{"compound": "PoGa2Se4", "space_group": "I4/m", "method": "DFT (LDA)", "heat of formation [eV atom⁻¹]": -0.44}
{"compound": "BaNCOI", "space_group": "Pnma", "system": "(001) surface plane, 5.9 Å thick layer", "method": "DFT-HSE06", "mean NN distance [Å]": 1.941, "extent of the slab's atomic coordinates along the surface normal [Å]": 4.394, "shortest interatomic distance d_min [Å]": 1.188}
{"compound": "TiRuCoGe", "space_group": "F-43m", "system": "neutral Ge-on-Co antisite, 32-atom cell, from the pure elements", "method": "DFT-r2SCAN", "defect formation enthalpy ΔH_f [eV]": 2.44}
{"compound": "CoAl6Ge2", "space_group": "P-62m", "method": "DFT-PBEsol", "remark": "without LO-TO splitting", "highest-frequency Γ mode without LO–TO splitting [1/cm]": 342}
{"compound": "V2FeGa", "space_group": "Ama2", "method": "DFT-PBEsol", "heat of formation [eV atom⁻¹]": -0.29}
{"compound": "Sr3ZnIn", "space_group": "Cmcm", "method": "DFT-PBEsol", "computed band gap E_g [eV]": 0.00}
{"compound": "LaGaAl", "space_group": "P63/mmc", "method": "MS-PBEl", "density of states N(E) averaged over approximately E_F ± 0.4 eV [states/eV per atom]": 0.599}
{"compound": "TiCr5Si2", "space_group": "P-4m2", "method": "DFT-r2SCAN", "crystallographic density D_x [g/cm3]": 6.421, "mean NN distance [Å]": 2.314, "a [Å]": 4.554, "unit-cell parameter c [Å]": 4.540, "average distance from Ti to its 14 nearest neighbors [Å]": 2.653, "average distance from Cr to its 14 nearest neighbors [Å]": 2.642}
{"compound": "TaNbMoAl9", "space_group": "Fmm2", "system": "point defect Sn_Al (next to 8 Al, 2 Mo and 2 Nb), 1-in-27 replacement", "method": "r2SCAN+SOC", "density of states N(E) averaged over approximately E_F ± 0.4 eV [states/eV per atom]": 0.346}
{"compound": "In4HgTe3", "space_group": "P2/c", "system": "point defect Hg_In⁰ (next to 2 Hg and 4 Te), 32-atom simulation cell, with respect to the elemental phases", "method": "DFT (LDA)", "remark": "doubtful: it includes the strain energy of another functional's geometry", "defect formation enthalpy ΔH_f [eV]": 0.30}
{"compound": "CdHg2S3", "space_group": "Imm2", "system": "(100) surface plane, 8.3 Å thick layer", "method": "DFT-r2SCAN", "surface energy per unit area [J/m²]": 0.30}
{"compound": "Hf3ZrAl2", "space_group": "P-3m1", "method": "DFT-PBEsol", "polycrystalline P-wave velocity [km s⁻¹]": 4.541, "transverse elastic wave velocity in the polycrystal [km s⁻¹]": 2.534, "θ_D from elastic constants [K]": 312.3}
{"compound": "PdAu2Al6", "space_group": "Immm", "system": "(001) surface plane, 6.3 Å thick layer", "method": "HSEsol+SOC", "remark": "doubtful: it includes the strain energy of another functional's geometry", "surface energy per unit area [J/m²]": 1.41}
{"compound": "Ti3Al (trititanium aluminide)", "space_group": "I4/mmm", "method": "DFT (LDA)", "density of states N(E) averaged over approximately E_F ± 0.4 eV [states/eV per atom]": 1.116}
{"compound": "K2Ag2TiS4", "space_group": "C222", "system": "neutral Ag-on-Ti antisite, 36-atom cell", "method": "r2SCAN+rVV10", "cell spin magnetic moment [μB]": 3, "largest atomic spin magnetic moment [μB]": 0.375}
{"compound": "BaPtZn", "space_group": "P6_3/mmc", "method": "DFT-PBEsol", "density of states N(E) averaged over approximately E_F ± 0.4 eV [states/eV per atom]": 0.439}
{"compound": "Nb4N5", "space_group": "I4/m", "system": "point defect Ag_Nb, 1-in-16 replacement", "method": "mBEEF", "density of states N(E) averaged over approximately E_F ± 0.4 eV [states/eV per atom]": 0.175}
{"compound": "Y3Sc7", "space_group": "C2/m", "system": "(010) surface plane, 9.4 Å thick layer", "method": "DFT-PBEsol", "density of states N(E) averaged over approximately E_F ± 0.2 eV [states/eV per atom]": 2.426}
{"compound": "Ta2Ti", "space_group": "P6_3/mmc", "method": "vdW-DF2", "remark": "doubtful: it includes the strain energy of another functional's geometry", "alloy formation energy referenced to the P6/mmm phases of titanium and tantalum [meV/atom]": -8.407}
{"compound": "Ta2Co", "space_group": "I4/mcm", "system": "point defect Ti_Ta, 1-in-16 replacement", "method": "TM", "density of states N(E) averaged over approximately E_F ± 0.4 eV [states/eV per atom]": 0.947}
{"compound": "Sr3Sn2O7", "space_group": "Cmcm", "system": "point defect H_O (site 1 of 4), 1-in-28 replacement", "method": "PBEsol+D3(BJ)", "remark": "doubtful: it includes the strain energy of another functional's geometry", "substitution energy [eV]": 4.29}
{"compound": "Ga2Ge2O7", "space_group": "C2/m", "system": "In substituting for Ge, 1 in 6", "method": "DFT-r2SCAN", "a [Å]": 6.543, "cell length b [Å]": 8.054, "unit-cell parameter c [Å]": 5.183, "mean distance between the dopant and its 4 nearest neighbours [Å]": 2.074, "relative variation of the volume per atom [%]": 4.412}
{"compound": "V2Se3", "space_group": "P2_1/m", "system": "point defect Sb_Se (3-fold site), 1-in-18 replacement", "method": "rMS-RPBEl", "remark": "doubtful: it includes the strain energy of another functional's geometry", "substitution energy [eV]": 1.60}
{"compound": "TiV2Mo", "space_group": "Fm-3m", "system": "(110) surface plane, 6.5 Å thick layer", "method": "DFT-HSE06", "computed band gap E_g [eV]": 0.00}
{"compound": "Pb5SSe3Te", "space_group": "I4mm", "system": "point defect H_i⁰, 30-atom simulation cell, with respect to the elemental phases", "method": "DFT-r2SCAN", "defect formation enthalpy ΔH_f [eV]": 1.96}
{"compound": "Li4CuNBr2", "space_group": "Immm", "method": "HISS+SOC", "remark": "doubtful", "hole effective mass (harmonic mean over directions) [m₀]": 1.181}
{"compound": "Al2Te2BrI", "space_group": "Cm", "system": "As substituting for Te (site 1 of 2), 1 in 12", "method": "r2SCAN+D3(BJ)", "computed maximum bandgap in the neighbourhood of the Fermi energy [eV]": 2.176, "computed energy gap between occupied and unoccupied states [eV]": 0.000}
{"compound": "Hf2Pt2GaBi", "system": "(110)-oriented film, roughly 9 Å in thickness, outermost Bi sites occupied by P", "method": "DFT-r2SCAN", "work function Φ [eV]": 4.20}
{"compound": "CaMg5Pt6", "space_group": "Cmmm", "method": "DFT-HSE06", "density of states N(E) averaged over approximately E_F ± 0.4 eV [states/eV per atom]": 0.190}
{"compound": "Cd3HgZnS5", "space_group": "P1", "system": "Ga substituting for Cd (site 1 of 3), 1 in 9", "method": "DFT-r2SCAN", "a [Å]": 4.071, "cell length b [Å]": 5.762, "unit-cell parameter c [Å]": 10.88, "mean distance between the dopant and its 4 nearest neighbours [Å]": 2.329, "relative variation of the volume per atom [%]": -0.319}
{"compound": "TiCu2", "space_group": "Cmcm", "system": "(100) surface plane, 11.8 Å thick layer", "method": "WC", "work function Φ [eV]": 4.76}
{"compound": "Ca2Zn2SiGe", "space_group": "P-6m2", "system": "(11-20) surface, 8.4 Å film", "method": "MGGAC", "ionization potential (IP) [eV]": 3.94}